First-principles data

Ti3MgLa4O12 (#2) was studied in HSE06 hybrid DFT, where its magnetic moment equals 0.00 μB/atom.

Within r2SCAN meta-GGA, the (10-11) surface of Y2Ni4Ga3 (R-3m) (no spin) is found to have a surface energy of 1.22 J/m2.